formula, space group, method, bulk elastic modulus [GPa]
LiCr3N4, P6_3/mmc, r²SCAN, 239
BaMg3Cd2Bi4, P-3m1, r²SCAN, 38
HfCo3B2, P6/mmm, r²SCAN, 273
FeNi3Al2, P-3m1, r²SCAN, 180
MgMoO4, F-43m, r²SCAN, 57
V3MnNi8, Fmmm, r²SCAN, 211
Sr3Nb4O12, Im-3, r²SCAN, 185
NbMoMnB2, P4/mbm, r²SCAN, 247
Sr2ON2, I4_1/amd, r²SCAN, 74
TlBaF5, Pnma, r2SCAN+rVV10, 62
Hg3Cd4Te6I2, P3m1, r2SCAN+rVV10, 28
Mg2Si5N8, Cc, r²SCAN, 165